DFT results

According to r2SCAN+rVV10, the reaction Mo(cht)(CO)3 → C10H7MoO3* + H* (by C-H scission; Mo(cht)(CO)3 = tricarbonyl(cycloheptatriene)molybdenum) at a full inhibitor layer of acetic acid (bound by AcOH → C2H3O2* + ½ H2; 7.4 per nm²), less one molecule per cell, on bare W(110) slab (1.48 nm² supercell) (remark: not checked against measurements; a lower path may exist) has a transition-state energy referenced to the reactants at infinite separation of 2.73 eV, a transition-state energy relative to the adsorbed state of 3.27 eV and a ΔE‡ shift of the TS level by the inhibitor (inhibited − uninhibited, best site on each) of 8.84 eV.

According to PBE0-D3(BJ) on r2SCAN+rVV10 geometries, the reaction Hf-O + H2O → Hf-OH + H-O of one molecule with one Hf-O bond in vitreous HfSiO4 (attack on Hf bonded to 6 O, cleaving one typical 2.07 Å bond to O that links 3 Hf, at 98° and 138° to that bond) (remark: barely checked against measurements; a learned potential made the glass; other bonds change too; probably about 0.2 eV too low, to judge by coupled cluster on molecules; the search is unsure in glasses with a metal; the attacked bond doesn't fully break) has a barrier height ΔE‡ relative to the infinitely separated molecule and glass of 0.29 eV.

According to rev-vdW-DF2//r2SCAN+rVV10, the reaction MoOF4 → MoOF4* (between the inhibitors) at a full inhibitor layer of butanethiol (bound by BuSH → C4H9S* + ½ H2; 5.6 per nm²), less one molecule per cell, on clean (100) surface of TiN (1.78 nm² supercell) (remark: not checked against measurements; the reference layer relaxed to a lower form; the top may be a constrained point on the way into the layer) has a transition-state energy referenced to the reactants at infinite separation of -0.10 eV.

According to rev-vdW-DF2//r2SCAN+rVV10, the reaction [C6H6N]* + HfCl4 → Cl* + [C6H6N]HfCl3 at a full inhibitor layer of aniline (bound by aniline + OH* → C6H6N* + H2O; 4.2 per nm²) on Cu2O(100) with 5.6 bridging OH per nm² (a model of copper's native oxide) (1.43 nm² cell) (remark: not checked against measurements; from a constrained structure, not a true saddle) has a transition-state energy referenced to the reactants at infinite separation of 1.29 eV and a transition-state energy relative to the adsorbed state of 1.63 eV.

According to optB88-vdW//r2SCAN+rVV10, the reaction O-H* + Mo(NtBu)2(NMe2)2 → O-Mo(NtBu)2(NMe2)* + HNMe2 (Mo(NtBu)2(NMe2)2 = bis(tert-butylimido)bis(dimethylamido)molybdenum) at a full inhibitor layer of butylphosphonic acid (bound by BuPO3H2 + OH* → PC4H10O3* + H2O; 5.4 per nm²), less one molecule per cell, on amorphous Al2O3 with 7.2 OH/nm² (1.11 nm² supercell) (remark: not checked against measurements; from a constrained structure, not a true saddle; one patch of a glass that a learned potential made; the reference layer relaxed to a lower form; the slab has a lower form) has a transition-state energy referenced to the reactants at infinite separation of 7.75 eV and a ΔE‡ shift of the TS level by the inhibitor (inhibited − uninhibited, best site on each) of 9.03 eV.

At the HSE06-D3(BJ)//r2SCAN+rVV10 level, the reaction O-[C4H12NSi]* + HfCp2Cl2 → O-Hf(C5H5)2Cl* + [C4H12NSi]Cl (HfCp2Cl2 = dichlorobis(cyclopentadienyl)hafnium) at a full inhibitor layer of bis(dimethylamino)dimethylsilane (bound by SiMe2(NMe2)2 + H* → SiC4H12N* + C2H7N; 1.7 per nm²) on amorphous HfO2 with 6.7 OH per nm² (1.19 nm² cell) (remark: not checked against measurements; from a constrained structure, not a true saddle; one patch of a glass that a learned potential made) shows a transition-state energy referenced to the reactants at infinite separation of 3.12 eV and a transition-state energy relative to the adsorbed state of 3.96 eV.

According to optB88-vdW//r2SCAN+rVV10, the reaction O-H* + WCl5 → O-WCl4* + HCl at a full inhibitor layer of bis(dimethylamino)dimethylsilane (bound by SiMe2(NMe2)2 + H* → SiC4H12N* + C2H7N; 2.1 per nm²) on amorphous SiO2 with 4.1 OH/nm² (1.45 nm² supercell) (remark: not checked against measurements; an unconfirmed saddle; one patch of a glass that a learned potential made; the slab has a lower form) has a transition-state energy referenced to the reactants at infinite separation of -0.09 eV, a transition-state energy relative to the adsorbed state of 1.04 eV and a ΔE‡ shift of the TS level by the inhibitor (inhibited − uninhibited, best site on each) of 0.46 eV.

At the rev-vdW-DF2//r2SCAN+rVV10 level, the etch step Cl(g) → Cl (on its neighbour Si), with none of the surface's bonds parted (the first reaction of Cl• near the Si-Si back bond of (*Si)2SiCl2; once the site has reacted with 1 HCl) on H-terminated Si(100)-(2×1), one H per dimer atom (1.18 nm² surface cell) (remark: r2SCAN+rVV10 missed its lab check on barriers; a barrierless path may exist; another bond may react more easily; its electronic state is in doubt; semilocal DFT tends to lower or remove radicals' barriers; the etchant has already bound at the start; the saddle may be that of another motion; without the halogen atom's spin-orbit coupling) shows an energy of the TS referenced to the separated reactants of -1.55 eV.

According to r2SCAN+rVV10, the reaction MoOF4 → MoF4* + O* at a full inhibitor layer of acetylacetone (enol) (bound by Hacac → C5H7O2* + ½ H2; 3.3 per nm²) on bare Mo(110) slab (1.54 nm² supercell) (remark: not checked against measurements; from a constrained structure, not a true saddle) has a transition-state energy referenced to the reactants at infinite separation of -0.30 eV and a ΔE‡ shift of the TS level by the inhibitor (inhibited − uninhibited, best site on each) of 3.79 eV.

At the r2SCAN+rVV10 level, the reaction Ru(tmm)(CO)3 → Ru(tmm)(CO)2* + CO (Ru(tmm)(CO)3 = tricarbonyl(trimethylenemethane)ruthenium) at a full inhibitor layer of trichloro(propyl)silane (bound by Si(nPr)Cl3 + H* → SiC3H7Cl2* + HCl; 2.6 per nm²), less one molecule per cell, on amorphous Si3N4 with 4.3 NH2 and 4.3 NH per nm² (1.16 nm² cell) (remark: not checked against measurements; an unconfirmed saddle; its edge-sharing tetrahedra may be unusually reactive; one patch of a glass that a learned potential made; the slab has a lower form) shows a transition-state energy referenced to the reactants at infinite separation of 1.56 eV, a transition-state energy relative to the adsorbed state of 2.08 eV and a ΔE‡ shift of the TS level by the inhibitor (inhibited − uninhibited, best site on each) of 0.64 eV.

According to rev-vdW-DF2 on r2SCAN+rVV10 geometries, the reaction Si-O + HBr → Si-Br + H-O of one molecule with one Si-O bond in porous organosilicate glass (SiCOH) with a CH3:Si ratio of 2:3 (Si27C18O45H54 model) (site selected as typical, Si–O distance 1.62 Å, first shell of 4 O for the attacked Si and 2 Si for the leaving O, Si–O–Si = 141°) (remark: barely checked against measurements; the glass is a bond-switching model; probably about 0.2 eV too low, to judge by coupled cluster on molecules) has a barrier height ΔE‡ relative to the infinitely separated molecule and glass of 1.11 eV and a barrier height from the molecule's lowest-energy configuration adjacent to the bond of 1.43 eV.

At the optB88-vdW//r2SCAN+rVV10 level, the reaction [C2H5O]* + Ru(tmm)(CO)3 → [C2H5O]Ru(tmm)(CO)2* + CO (Ru(tmm)(CO)3 = tricarbonyl(trimethylenemethane)ruthenium) at a full inhibitor layer of ethanol (bound by EtOH → C2H5O* + ½ H2; 4.2 per nm²), less one molecule per cell, on bare Pt(111) slab (1.67 nm² supercell) (remark: not checked against measurements) shows a transition-state energy referenced to the reactants at infinite separation of 0.97 eV, a transition-state energy relative to the adsorbed state of 1.77 eV, an energy of the adsorbed products relative to the separated reactants of 0.60 eV and a ΔE, separated reactants → separated products of 0.80 eV.